Calculated properties

Crystal, Symmetry, Method, Result
Mo2W3N5, P-6m2, SCAN, calculated energy band gap 0.00 eV
PtAuIn2, P-3m1, PBEsol, (ρλ)_ab 8.516 10⁻¹⁶ Ω m²; VRH Poisson's ratio 0.399